[DFT-r2SCAN] amorphous Co0.8Hf0.07B0.13 (remark: a learned potential made the glass): mass density = 9.366 g/cm3, ⟨CN⟩ = 12.2, average bond length = 2.483 Å, energy of formation = -0.00833 eV atom⁻¹
[r²SCAN+rVV10] amorphous Ta37Hf36Sc27 oxide (remark: a learned potential made the glass): mass density = 7.483 g/cm3, E = 118 GPa, average coordination number of the cations = 6.03, average bond length = 2.060 Å, energy of formation = -3.45 eV atom⁻¹